DFT results

crystal & case & functional & remark & result \\
\hline
3-layer stack of GaSe in AbbA BaaB AbbA stacking & sites lettered from the bottom, anions in capitals & HSE06-D3(BJ) on r2SCAN+rVV10 geometries & not checked against measurements & electrostatic potential difference (vacuum above minus vacuum below) 0.0 mV; out-of-plane 2D polarization (positive upward) 0.000 pC/m \\
the reaction Hf(MeCp)(NH2)* → Hf(MeCp)(NH)* + H* on Hf/N-terminated HfN(100) & - & harmonic transition-state theory on rev-vdW-DF2 & this method missed its lab check on barriers; the program warned about an electronic state; the barrier may be too low, as DFT didn't follow the whole path & log10(k$_f$/s⁻¹) at 200 °C 6.5; log10(k$_f$/s⁻¹) at 300 °C 7.6; log10(k$_f$/s⁻¹) at 400 °C 8.3; log10 of the reverse rate coefficient in s⁻¹ per surface site at 300 °C, for unit coverages of the reacting species 4.4 \\
amorphous SiO$_2$ with 1.4 free OH groups per square nanometre & reaction Si* + Hdmae(g) → Si(dmae)* + H* (on O) (dmae = 2-dimethylaminoethoxide) at a top Si atom (originally bonded to 4 O), 1.45 nm² cell & r2SCAN+rVV10 & not checked against measurements; one patch of a glass that a learned potential made; the site is in a strained three-membered ring; the surface is metastable, as it has a lower form & reaction energy for uptake of the ligand -3.11 eV \\
Cl_i defect in amorphous In-Zn oxide, cation ratio In:Zn = 1:5 & at a site where it rests at charge -1 as a chloride ion, with Cl bonded to Zn at 2.44 Å, Zn at 2.59 Å, In at 2.72 Å, Zn at 2.78 Å, Fermi level at the conduction band minimum, against ½Cl2 & HSE06 & a learned potential made the glass; not checked against measurements; one site in one model & E$_f$ (q = -1) -0.12 eV \\
P42/nmc tetragonal HfO$_2$, In on 18.8% of cation sites, compensating O vacancies on 4.69% of O sites & stress-free, one quasi-random Hf26In6O61 cell & LDA & the same calculation in r2SCAN+rVV10 missed its lab check; the tetragonal cell is distorted, and is tetragonal only on average & tr(ε^S)/3 (static, relative) 23.5; lowest eigenvalue of the clamped static dielectric tensor 22.0; intermediate principal static dielectric constant at constant strain 23.3; maximum principal value of the clamped static dielectric tensor (constant strain) 25.2 \\
gaseous Re(OH) & name: hydroxorhenium & ωB97M-V without VV10//ωB97X-D3(BJ) & - & electric dipole moment 1.42 D \\
gas-phase dissociation Zn(OtBu)2 → Zn(OtBu) + OtBu & - & ωB97M-V//ωB97X-D3(BJ) & not checked against measurements & D_0 3.71 eV \\
pseudomorphic Pt on Ag(111) & - & rev-vdW-DF2 & the same calculation in r2SCAN+rVV10 missed its lab check on wetting & wetting energy per atom for monolayer 1 (relative to unstrained bulk metal, negative if wetting is favorable) 0.29 eV; energy per atom to add ML 2, referenced to strain-free bulk metal 0.32 eV; energy per atom to add ML 3, referenced to strain-free bulk metal 0.01 eV; areal energy cost of depositing the first monolayer from the bulk metal (negative if favorable) 0.64 J m-2; energy per film atom to move the first monolayer from on top of the substrate to just below its top layer -0.29 eV \\